Calculated properties

- A-type Gd₂O₃: PBE calculated VBM–CBM gap 2.94 eV [lab value: Gd2O3 (Ia-3): band gap 5.6 eV]
- SnTe, two-dimensional crystal: PBEsol calculated VBM–CBM gap 0.55 eV